DFT results

According to vdW-DF-cx, Cr incorporated on the In sublattice (Cr_In) in InGaO3 II (1 out of 6) has a calculated largest gap near EF of 0.871 eV and a calculated occupied-unoccupied gap of 0.322 eV. When undoped InGaO3 (β-Ga2O3 type, C2/m) is measured, the band gap is 3.3 eV (approximate).

According to vdW-DF2, RuCo2Ni2RhAl6 in Pmm2 (remark: doubtful: it includes the strain energy of another functional's geometry) has a mixing energy relative to RuCo2Ni3Al6 and RuCo2Rh3Al6 in the Pmm2 structure of 0.931 meV per atom.

At the DFT-r2SCAN level, neutral Ir on the Ge site (Ir_Ge) (5-fold site) in IrGe2 in C2/m (36-atom cell, Ge-rich growth conditions) shows an E_form of 2.15 eV.

According to PET-OMAD-S (machine-learned potential), the (10-10) surface of ScPdP in P-62m (5.7 Å film) has a specific surface energy of 1.73 J/m2.